Formula & Symmetry & Case & Method & r²SCAN adsorption energy of NH2 [eV] \\
\hline
vanadium arsenide (VAs) & P63/mmc & (10-10) slab & r²SCAN & -1.11 \\
Chevrel-phase Mo3Se4 & - & (10-11) slab & r²SCAN & 0.21 \\